Calculated properties

| Crystal | Symmetry | Theory | Opposite-spin valence band edge below the VBM [eV] | Width of the fully spin-polarized energy window above the CBM [eV] |
|---|---|---|---|---|
| Li<sub>2</sub>CaNpF<sub>8</sub> | C2, #5 | r2SCAN+U | 2.08 | 0.90 |
| BaY(PO<sub>4</sub>)<sub>2</sub> | C2/m, #12 | r2SCAN | 0.05 | 4.80 |
| C6H24Ba2N2NiO24 | P-1 | r2SCAN+U+rVV10 | 0.56 | 0.00 |
| Ni<sub>2</sub>Mn<sub>3</sub>W(PO<sub>4</sub>)<sub>6</sub> | P1, #1 | r2SCAN+U | 1.69 | 0.83 |
| RbKCrS<sub>3</sub> | C2/c, #15 | r2SCAN+rVV10 | 0.09 | 1.37 |
| C<sub>16</sub>H<sub>20</sub>Gd<sub>2</sub>O<sub>20</sub>S<sub>2</sub> | P-1, #2 | r2SCAN+rVV10 | 0.01 | 0.02 |
| C<sub>12</sub>H<sub>24</sub>CoN<sub>18</sub>O<sub>10</sub> | P-1, #2 | r2SCAN+rVV10 | 0.67 | 0.14 |
| Cs<sub>2</sub>Ce<sub>2</sub>PaS<sub>6</sub> | C2/m, #12 | r2SCAN+rVV10 | 2.34 | 0.26 |